Compound; Symmetry; System; Method; Remark; Result
La₂PbSnO₆; R3̄, No. 148; +2.4% uniaxial strain along [11-20]; HSE06@PBE; -; calculated band gap Eg 3.68 eV
Hg₅Se₄Te; I4̄m2, No. 119; -; DFT (PBE); -; enthalpy of formation -0.20 eV per atom
PdNi₆Al; P4/mmm, No. 123; -; revTPSS; doubtful: it includes the strain energy of another functional's geometry; enthalpy of formation -0.18 eV per atom
Ge₂STe; R3̄m, No. 166; -; PET-OMAD-S (machine-learned potential); -; mean atomic volume 22.3 Å³/atom
Ta₂Nb₂Se₅Te₃; P3m1, No. 156; -; DFT-LDA; -; calculated band gap Eg 0.00 eV
InPS4; I-4; at 2 GPa; DFT (PBE); -; volumetric strain -8.939 %
Cd₂AsCl; P3m1, No. 156; +2% uniaxial strain along [0001]; PW91; -; calculated band gap Eg 0.00 eV
SnGeO4; Cmmm; +2% biaxial strain in the (001) plane, other dimensions held; PBEsol+D3(BJ); -; frequency of the lowest Γ-point optical mode (negative values denote imaginary frequencies) 68.38 cm-1
CoRuNi₂Ge₄; Pm, No. 6; -2.4% uniaxial strain along [010]; SevenNet-0 (machine-learned potential); doubtful: it relaxed to a cell whose proportions differ from the given one's by over 8%; mean atomic volume 13.9 Å³/atom
LaYNb₂O₈; C2, No. 5; -1.5% uniaxial strain along [010]; DFT (PBE); -; calculated band gap Eg 3.74 eV
InAlAsSb; R3m, No. 160; on the lattice of GaAlAsSb; WC; -; calculated minimum vertical band gap 0.407 eV
ScGaGeSiO₇; P1, No. 1; -; r2SCAN meta-GGA; -; orientationally averaged effective hole mass (harmonic average) 2.989 m_e
TaTi₃Si₂Ge₂; Pmmm, No. 47; -4.5% biaxial strain in the (100) plane, other dimensions held; MACE-MPA-0 (machine-learned potential); -; "strain energy Es 68.63 meV atom⁻¹; average of the two in-plane principal stresses (tension taken as positive) -17.26 GPa"
CuSbOSe; R3m, No. 160; -; r²SCAN+D4; doubtful; electron effective mass 0.85 m_e
Ca2MnB6O12; R-3; -; PBE+U; -; maximum spin magnetic moment on a single atom 4.650 μB
YAl₃N₄; Pm3̄m, No. 221; -; PET-OMAD-S (machine-learned potential); -; bulk modulus B 210 GPa